First-principles data

With DFT (r2SCAN), we obtain for NiPd$_{2}$CoFeMn$_{3}$ (C2/m) a magnetic moment per atom of 2.3 μB/atom.
With HISS, we obtain for the (1 0 0) surface plane of ZnNi$_{8}$Co$_{2}$ (C2/m) (18.2 Å film) (remark: doubtful: the cells may be in different spin or electronic states, so their differences needn't come from the stated change) a magnetic moment per atom of 1.0 μB/atom.
Calculations on the (100) surface of BaFeSi3 (I4mm) (6.4 Å film) with HISS yield a magnetic moment per atom of 0.5 μB/atom.
Calculations on CoAuF$_{6}$ (P$\bar{1}$) with DFT (r2SCAN) yield a magnetic moment per atom of 0.5 μB/atom.
Calculations on the (1 1 0) surface plane of GaMnMg$_{2}$N$_{4}$ (Pmn2$_{1}$) (8.5 Å film) with HISS yield a magnetic moment per atom of 0.2 μB/atom.
With DFT (r2SCAN), we obtain for the (111) surface of L12 MnPd3 (Pm-3m) (4.4 Å film) a magnetic moment per atom of 1.3 μB/atom.
With PBEsol+SOC, we obtain for GdY2Zn6Al6 (Fmmm) a magnetic moment per atom of 0.5 μB/atom.
Calculations on Ti$_{2}$FeLiO$_{6}$ (R3) with MS2 (remark: not the ground state) yield a magnetic moment per atom of 0.5 μB/atom.
With HSEsol, we obtain for the (1 0 0) surface plane of PdGdKO$_{3}$ (C2/m) (12.5 Å film) a magnetic moment per atom of 1.2 μB/atom.
With hybrid DFT (HSE06), we obtain for the (1 1 1) surface plane of NpCs$_{2}$Br$_{6}$ (Fm$\bar{3}$m) (6.3 Å film) a magnetic moment per atom of 0.3 μB/atom.
With DFT-PBEsol, we obtain for the (0 0 1) surface plane of Fe$_{4}$B$_{3}$ (C2/c) (11.1 Å film) a magnetic moment per atom of 0.9 μB/atom.
Calculations on the (110) surface of Ir4Co (I4/m) (8.4 Å film) with HSE12s yield a magnetic moment per atom of 0.6 μB/atom.
Calculations on the (0001) surface plane of Cu$_{2}$Ni$_{3}$Co (P$\bar{3}$m1) (6.1 Å film) with hybrid DFT (HSE06) (remark: doubtful) yield a magnetic moment per atom of 0.6 μB/atom.
Calculations on CrGaInScO$_{6}$ (R3) with hybrid DFT (HSE06) yield a magnetic moment per atom of 0.3 μB/atom.
With DFT-PBEsol, we obtain for Pd$_{8}$CoFeMn (Cm) (remark: doubtful) a magnetic moment per atom of 1.0 μB/atom.
Calculations on the (1 1 0) surface plane of SnVTi$_{2}$ (P4/mmm) (4.7 Å film) with PBEsol+SOC yield a magnetic moment per atom of 0.6 μB/atom.
With mBEEF, we obtain for Cr$_{2}$LaSi$_{2}$C (P4/mmm) a magnetic moment per atom of 0.4 μB/atom.
Calculations on trirutile WCr$_{2}$O$_{6}$ with hybrid DFT (HSE06) (remark: not the ground state) yield a magnetic moment per atom of 0.7 μB/atom.
Calculations on the (11$\bar{2}$0) surface plane of RhNbBaO$_{6}$ (P312) (10.5 Å film) with hybrid DFT (HSE06) yield a magnetic moment per atom of 0.1 μB/atom.
Calculations on the (100) surface of SrCoNiP2 (I-4m2) (7.6 Å film) with HSEsol yield a magnetic moment per atom of 0.1 μB/atom.
With r2SCAN+SOC, we obtain for D019 Co3Pt (P63/mmc) a magnetic moment per atom of 1.5 μB/atom.
With r2SCAN+rVV10, we obtain for V2CrRh5 (Amm2) (remark: not the ground state) a magnetic moment per atom of 0.3 μB/atom.
Calculations on the (1 0 1) surface plane of VRb$_{2}$Cl$_{4}$Br$_{2}$ (I4/mmm) (11.5 Å film) with hybrid DFT (HSE06) yield a magnetic moment per atom of 0.1 μB/atom.
Calculations on the (11$\bar{2}$0) surface plane of NiCoLa$_{2}$O$_{6}$ (R$\bar{3}$) (10.9 Å film) with hybrid DFT (HSE06) yield a magnetic moment per atom of 0.3 μB/atom.